First-principles data

An O atom (bonded to 1 In, 2 Ga and 1 Zn at 1.87 to 2.26 Å) in InGaZnO4 with an amorphous structure (no defects, quench #5) was studied in LAK on r²SCAN geometries (remark: such values missed their lab check; a learned potential made the glass; the sign means little, as η is near 1), where its C_Q(¹⁷O) equals 1.96 MHz.